Calculated properties

We ran r2SCAN on O at the Σ7(321)[1̄11] symmetric tilt GB in fcc Ir (substitutional (Ir replaced), solute loading 3.62 atoms per nm²) and found that its closest O-Ir approach is 1.98 Å, its QTAIM (Bader) atomic charge of the O solute is -0.80 e and its solute-induced expansion normal to the boundary (relative to the clean boundary) is -0.05 Å.
We ran r2SCAN on S at the Σ9 (114)[1-10] symmetric tilt grain boundary in bcc W (one solute atom per 0.85 nm²) (remark: not checked against measurements) and found that its solute segregation energy at the fracture surface, lowest-energy site of both surfaces, relative to a substitutional site in bulk W (negative means attraction to the surface) is -6.32 eV.
We ran r²SCAN ΔSCF on r²SCAN+rVV10 geometries on an N atom (in FN; bonded to F, and to Si and Ge of the surface) of reacted NF3 (split into FN (on Ge and Si), F (on Si) and F (on Ge)) on Si₀.₅Ge₀.₅(100)-p(2×2) (clean, asymmetric-dimer model) (adsorbate coverage of 0.82 per nm²) (remark: one random arrangement of the alloy; other products may be lower; less sure, as electrons probably drifted into a level that the hole pulls down) and found that its N 1s core-level binding energy (CLBE, from the surface's pre-adsorption vacuum level, aligned to one measured peak) is 403.74 eV.
We ran HSE06 on a N-on-B antisite complexed with substitutional Be on the B site in h-BN (at the measured lattice, charge +1, Cs symmetry, atom: the defect's N, with 3 N as neighbours) and found that its Einstein frequency along the stiffest axis (all other atoms fixed) is 1212 cm^-1.
When an interstitial H atom complexed with substitutional Zn on the Al site in AlN (charge +1, spin 1/2, about Cs symmetry, nucleus: N with 3 Al at 1.86 to 1.90 Å and 1 Zn at 1.89 Å, 3.35 Å from the atom with the most spin, mean of 2 alike) is calculated with DD-PBE0 on HSE06 geometries, the isotropic part of the nitrogen-14 hyperfine tensor is 2.53 MHz, the dipolar hyperfine coupling T of ¹⁴N (A∥ = A_iso + 2T) is 5.88 MHz, the C_Q(¹⁴N) is 1.49 MHz and the net spin within the atom's Voronoi cell is 0.111 electrons.
We ran HSE06 on substitutional Ir on the Zr site in monoclinic O₂Zr (space group P2₁/c) (charge +2, spin 3/2, about C1 symmetry, nucleus: Zr with 7 O at 2.04 to 2.25 Å, 3.23 Å from the atom with the most spin) (remark: not checked against measurements) and found that its quadrupole interaction constant eQV_zz/h for zirconium-91 is 21.4 MHz and its EFG asymmetry parameter η is 0.68.
We ran HSE06 ΔSCF on r²SCAN geometries on a hydroxyl's O at an O vacancy holding two H (charge +2) in amorphous indium gallium zinc oxide with an atomic ratio of In:Ga:Zn = 2:1:3 (remark: a learned potential made the glass; some sites include a lasting rearrangement of the glass) and found that its O 1s binding energy shift scatter (1σ, 7 sites) is 0.40 eV.
When a freestanding 1.09 nm thick membrane with (0001) surface orientation, made of Si₂Ta (space group P6₂22) (5-layer slab at 300 K, current in the [112̄0] direction) is calculated with RPBE on rescaled r²SCAN geometries (remark: not checked against measurements), the ballistic conductance per unit width for a Fermi level shift of -0.2 eV is 7.81 G₀/nm, the ballistic conductance per unit width for a Fermi level shift of -0.1 eV is 8.95 G₀/nm, the ballistic conductance per unit width for a Fermi level shift of +0.1 eV is 9.59 G₀/nm and the ballistic conductance per unit width for a Fermi level shift of +0.2 eV is 8.57 G₀/nm.
When an interfacial O-vacancy–NH complex at the a-HfO₂/1L-WS₂ interface (1.1 Å from interface 1 on the amorphous HfO₂ side) is calculated with HISS (remark: one site in one model; a metastable level in HSE06; the same calculation in HSE06 missed its lab check), the CTL (+1/0) referenced to the VBM of single-layer WS₂ is 0.55 eV.
When the reaction Si3H8* → SiH3SiH2SiH2* + H* on Si-terminated IrSi(011) (axes b < a < c) precovered with 2.5 CH2CHCH2 per nm² (A = 1.57 nm²) is calculated with harmonic transition-state theory on RPBE//rev-vdW-DF2 (remark: the layer rearranges into a higher form than its reference, and a lower one may exist; an adsorbate has partly split; an adsorbed state may be short-lived; the saddle has no imaginary mode on a rigid slab; the saddle is mainly another motion than the bond's breaking), the log₁₀(k_−1/s⁻¹), reverse step, per site with θ = 1 for each reacting adsorbate, T = 300 °C is 3.9.
We ran HSE06 on a Si atom (bonded to 3 Si at 2.32 to 2.36 Å; 2.1 Å from the defect's centre; 4.6 Å into the Si from the interface) at a Si vacancy (charge -2; 3.4 Å into the Si from the interface) in a stack of SiO₂/Si(001) stack (structure 3) (remark: one small model of the interface) and found that its ground-state Si partial charge from intrinsic atomic orbitals is -0.17 e.
When the aqueous cleavage of the Si-O bond of Si(OH)2F-OSiH3 (a cluster model of SiO2) by F⁻ (no further explicit waters, etchant at 1 mol/L, associative path) is calculated with DLPNO-CCSD(T)/CBS//B3LYP-D4 plus ωB97M-V/SMD solvation (remark: this method missed its lab check; the change with temperature is unreliable; with so few waters the barrier may be far off), the log10 k (Eyring, per bond, k in s⁻¹, 80 °C, 1 M etchant) is 2.8.